compound, space group, system, method, remark, result, experiment
BaSc2S4, Cmcm, -, r2SCAN+rVV10, the crystal is unstable, energy to give off solid S 2.31 eV per S atom, -
Na3AsS3, R3c, -, GGA-PBE, -, net moment 0.00 μB per atom, -
KNaSiF6, P4_2/mmc, -, GGA-PBE, -, net moment 0.00 μB per atom, -
LiBrF6, Fm-3m, -, r²SCAN, -, density 2.81 g/cm³; energy above competing phases 53 meV/atom; cohesive energy 2.50 eV/atom, -
ScIr2Si2, P2_1/c, -, r²SCAN, -, bulk modulus 201 GPa, -
KNa3FeO3, Cmc21, -, r²SCAN, -, net moment 0.00 μB per atom, -
Be2NbN3, Pbcn, -, r²SCAN, -, density 4.42 g/cm³; energy above competing phases 35 meV/atom; cohesive energy 5.85 eV/atom, -
Na2MnTeO6, P-31c, -, GGA-PBE, -, energy of formation -1.54 eV per atom, -
WB, Fm-3m, -, GGA-PBE, -, energy of formation -0.15 eV per atom, "WB (α, tetragonal Bg α-MoB-type, I41/amd): formation enthalpy = -63 kJ/mol (298 K)"
Rb2TaSbO6, Fm-3m, -, r²SCAN, -, density 7.27 g/cm³; energy above competing phases 58 meV/atom; cohesive energy 5.14 eV/atom, -
MgCr2S4, Fd-3m, -, GGA-PBE, -, net moment 0.86 μB per atom, -
KPdCrF6, F-43m, -, r2SCAN+U, -, density 3.85 g/cm³; energy above competing phases 32 meV/atom, -
Li5Ni2NbO8, P2/c, -, r²SCAN, -, density 4.42 g/cm³; energy above competing phases 17 meV/atom; cohesive energy 4.97 eV/atom, -
AgMg(SO4)2, C2/m, -, r²SCAN, -, energy of formation -1.57 eV per atom, -
PbSnF6, R-3, -, GGA-PBE, -, volume 14.5 Å³ per atom, -
CsN3, P4/mmm, -, r2SCAN+rVV10, -, energy of formation -0.23 eV per atom, CsN3 (I4/mcm): formation enthalpy = -9.92 kJ/mol
Sc6FeSb2, P-62m, -, GGA-PBE, -, bulk modulus 75 GPa, -
Gd2NiCuGe2, Pmc2_1, -, r²SCAN, -, net moment 0.00 μB per atom, -
Ca2HgTeO6, P21, no spin, r²SCAN, -, shear modulus 62 GPa; Young's modulus 161 GPa, -
Li2CrReO6, R3, -, r2SCAN+U, -, volume 9.6 Å³ per atom, -
K2TlCl3, Cmcm, -, HSE06, -, theoretical least direct gap 3.45 eV, -
NaMoS2, P-1, -, HSEsol, -, theoretical band gap 1.48 eV, -
GdAu2, Fddd, -, r²SCAN, -, theoretical band gap 0.00 eV, -
K3FeO4, P2_12_12_1, -, r2SCAN+U, -, theoretical band gap 0.87 eV, -
KNaCoO3, P2_1, -, r2SCAN+U, -, energy of formation -1.38 eV per atom, -
KCuCoF7, Imma, -, r2SCAN+U, -, energy of formation -2.18 eV per atom, -
LiWS2, P2_1/m, -, r²SCAN, -, net moment 0.00 μB per atom, -
NaBiF6, R-3, -, HSE06, -, theoretical least direct gap 5.33 eV, -
Ir2MnAl, P4/mmm, -, r²SCAN, the magnetic order is undecided, largest atomic moment 3.64 μB; magnetisation 0.00 T; size of the spin polarisation at Fermi level 0.0 %; lead of parallel spins over the best other order -3.1 meV per magnetic atom, -
CsMn2Te2, Fmmm, -, r²SCAN, -, largest atomic moment 3.95 μB; magnetisation 0.00 T; size of the spin polarisation at Fermi level 0.0 %, -
Cs3BiSb6, R3c, -, r2SCAN+rVV10, -, net moment 0.00 μB per atom, -
NpOsPt, Cm, -, GGA-PBE, -, density 18.74 g/cm³; energy above competing phases 45 meV/atom; states at Fermi level 2.30 per eV per atom, -